formula, system, method, remark, "log10 of the defect diffusivity in cm²/s, charge +1, 100 °C", "log10 of the defect diffusivity in cm²/s, charge +1, 200 °C", "log10 of the defect diffusivity in cm²/s, charge +1, 300 °C", "log10 of the defect diffusivity in cm²/s, charge +1, 400 °C"
interstitial H in amorphous InGaZnO4 (cooled at 3 K/ps), 168-atom sample no. 2, DD-PBE0 + transition-state theory with r²SCAN prefactors, "a learned potential made the glass; the activation energy is too high, to judge by measurements", -19.1, -15.2, -12.7, -11.0